{"formula": "IrH(CO)2 adsorbed on Ir(111)", "xc": "r²SCAN+rVV10//rev-vdW-DF2", "remark": "the same calculation in rev-vdW-DF2 missed its lab check", "formation energy (against Ir(s), CH4(g), H2O(g) and H2(g)) [eV]": 2.57}
{"formula": "F-for-O substitution in amorphous In-Ga oxide with 2 In to every 1 Ga", "case": "O site with d(O–Ga) = 1.90 Å and d(O–In) = 2.14, 2.20, 2.43 Å in the defect-free cell, ε_F at CBM, μ = ½E(F2) and ½E(O2)", "xc": "HSE06 (relaxed in HSE06)", "remark": "a learned potential made the glass; not checked against measurements; one site in one model; includes a lasting rearrangement of the glass", "formation energy (charge -1) [eV]": 2.24}
{"formula": "CH3NHCH2/Ni(111) adsorption system", "xc": "RPBE//rev-vdW-DF2", "remark": "the same calculation in rev-vdW-DF2 missed its lab check", "formation energy (against CH4(g), NH3(g) and H2(g)) [eV]": 2.61}
{"formula": "EtCp adsorbed on Co/Si-terminated CoSi2(110)", "xc": "rev-vdW-DF2", "remark": "this method missed its lab check", "formation energy (against CH4(g) and H2(g)) [eV]": 6.04}
{"formula": "an interstitial H2 molecule in amorphous In-Ga-Zn oxide (In:Ga:Zn = 4:2:3)", "case": "mean over sites beside voids, Fermi level at the conduction band minimum, against H2 gas", "xc": "DFT (r2SCAN)", "remark": "a learned potential made the glass; not checked against measurements", "formation energy (charge 0, where H2 stays whole) [eV]": 0.17}
{"formula": "Ru(C2H5)(CO)2/Ru(0001) adsorption system", "xc": "rev-vdW-DF2", "remark": "this method missed its lab check", "formation energy (against Ru(s), CH4(g), H2O(g) and H2(g)) [eV]": 3.56}
{"formula": "SiI2CH3/Cu(111) adsorption system", "xc": "rev-vdW-DF2", "remark": "this method missed its lab check; some starts fell apart, so it may be short-lived", "formation energy (against CH4(g), SiH4(g), HI(g) and H2(g)) [eV]": -1.64}
{"formula": "Cu(acac) adsorbed on Al-terminated θ-CuAl2(001)", "case": "acac: acetylacetonate", "xc": "rev-vdW-DF2", "remark": "this method missed its lab check; the surface itself rearranges", "formation energy (against Cu(s), CH4(g), H2O(g) and H2(g)) [eV]": 3.20}
{"formula": "N occupying the oxygen site in a-InGaZnO4", "case": "on a threefold O site with Ga (1.83, 1.85 Å) and Zn (1.96 Å) neighbors in the defect-free host, Fermi energy at the conduction band edge, with respect to ½N2 and ½O2", "xc": "HISS", "remark": "a learned potential made the glass; not checked against measurements, and a related check on crystals missed; a single hole may be bound too weakly; one site in one model", "formation energy (charge 0) [eV]": 4.62}
{"formula": "an interstitial N2 molecule in amorphous In-Ga-Zn oxide (In:Ga:Zn = 5:1:3)", "case": "mean over sites beside voids, Fermi level at the conduction band minimum, against N2 gas", "xc": "HISS", "remark": "a learned potential made the glass; not checked against measurements; without dispersion", "formation energy (charge 0) [eV]": 1.43}
{"formula": "vacant W site in amorphous WN", "case": "arithmetic mean over sites", "xc": "PBEsol on r²SCAN geometries", "remark": "not checked against measurements; a learned potential made the glass; sites were chosen for an easy hop of the host's atom", "formation energy (against bulk W) [eV]": 1.71}
{"formula": "cyclo[CH2CH2CH2CH2CH2CH2CH2CH] adsorbate on PtSi(011) with Si termination (axes b < a < c)", "xc": "RPBE//rev-vdW-DF2", "remark": "the same calculation in rev-vdW-DF2 missed its lab check", "formation energy (against CH4(g) and H2(g)) [eV]": 6.84}
{"formula": "MoCp adsorbed on Si-terminated tetragonal MoSi2(112)", "xc": "rev-vdW-DF2", "remark": "this method missed its lab check", "formation energy (against Mo(s), CH4(g) and H2(g)) [eV]": 3.36}
{"formula": "WHCl5/W(110) adsorption system", "xc": "rev-vdW-DF2", "remark": "this method missed its lab check; a pose with a barely broken bond is lower; some starts fell apart, so it may be short-lived", "formation energy (against W(s), HCl(g) and H2(g)) [eV]": -5.84}
{"formula": "adsorbed Al(C2H5)3Br on Al-terminated Al3Ta(110)", "xc": "optB88-vdW//rev-vdW-DF2", "remark": "the same calculation in rev-vdW-DF2 missed its lab check", "formation energy (against Al(s), HBr(g), CH4(g) and H2(g)) [eV]": 1.22}
{"formula": "V_OH defect (one H inside an O vacancy) in a-In-Ga-Zn-O with In:Ga:Zn = 1:3:2", "case": "site-averaged, N = 5, first shell 2 Ga + 1 Zn, E_C − E_F = 0, w.r.t. ½O2 and ½H2", "xc": "hybrid DFT (HSE06)", "remark": "a learned potential made the glass; not checked against measurements; some of its traps are shallow in r2SCAN, and may ionise in a larger cell", "formation energy (charge -1) [eV]": 4.42}
{"formula": "interstitial O in a non-crystalline In-Ga-Zn mixed oxide (In:Ga:Zn = 1:3:6 by moles of metal)", "case": "site of a peroxide dumbbell at defect charge 0, one O lying 1.88 Å from Ga and 2.04 Å from Zn, its partner 1.99 Å from Ga and 2.00 Å from Zn, Fermi level at E_C, half of one O2 molecule as reference", "xc": "DD-PBE0", "remark": "a learned potential made the glass; not checked against measurements, and a related check on crystals missed; a single hole may be bound too weakly; one site in one model; a lower form of another sort isn't counted", "formation energy (charge -1) [eV]": 0.37}
{"formula": "interstitial F in amorphous In-Ga-Zn oxide (In:Ga:Zn = 5:1:6)", "case": "mean over sites, Fermi level at the conduction band minimum, against ½F2", "xc": "hybrid DFT (HSE06)", "remark": "a learned potential made the glass; not checked against measurements", "formation energy (charge -1) [eV]": -2.93}
{"formula": "N_O in amorphous In-Ga-Zn-O (In:Ga:Zn = 1:1:4)", "case": "O position with an original first shell of Ga at 1.83 Å, Zn at 1.98 Å and In at 2.05 Å, E_C − E_F = 0, w.r.t. ½N2 and ½O2", "xc": "DFT (r2SCAN)", "remark": "a learned potential made the glass; not checked against measurements, and a related check on crystals missed; one site in one model", "formation energy (charge +1) [eV]": 5.23, "formation energy (charge -1) [eV]": 4.55}
{"formula": "N_O in amorphous In-Ga-Zn-O (In:Ga:Zn = 2:1:2)", "case": "O site with Zn–O = 1.97 Å and In–O = 2.04, 2.09 Å before defect formation, E_F = E_CBM, chemical potentials from ½N2 and ½O2", "xc": "HISS", "remark": "a learned potential made the glass; not checked against measurements, and a related check on crystals missed; one site in one model", "formation energy (charge +1) [eV]": 6.25, "formation energy (charge -1) [eV]": 4.54}
{"formula": "adsorbed P2 on Al-terminated RuAl(100)", "xc": "r²SCAN+rVV10//rev-vdW-DF2", "remark": "the same calculation in rev-vdW-DF2 missed its lab check", "formation energy (against PH3(g) and H2(g)) [eV]": -1.31}
{"formula": "NbN (niobium mononitride)", "sg": "P-6m2", "case": "neutral Vac_{Nb} center, chemical potentials bounded by the elemental phases or spontaneous vacancy formation, competing compounds not considered", "xc": "PBEsol on r²SCAN geometries", "remark": "not checked against measurements", "formation energy (Nb-rich) [eV]": 3.69, "formation energy (N-rich) [eV]": 1.03}
{"formula": "CCHCHCO/Mo(110) adsorption system", "xc": "RPBE//rev-vdW-DF2", "remark": "the same calculation in rev-vdW-DF2 missed its lab check", "formation energy (against CH4(g), H2O(g) and H2(g)) [eV]": 4.33}
{"formula": "self-trapped holes (a peroxide at charge +2) in amorphous Ga2O3", "case": "on atoms within a few Å of an O site at the top of the valence band, originally bonded to Ga at 1.81 Å, Ga at 1.90 Å, Ga at 1.94 Å, Fermi level at the conduction band minimum, against the perfect film", "xc": "HSE06 (relaxed in HSE06)", "remark": "a learned potential made the glass; not checked against measurements, and a related check on crystals missed; one site in one model; includes a lasting rearrangement of the glass", "formation energy (charge +2) [eV]": 5.36, "formation energy (charge +1) [eV]": 2.82}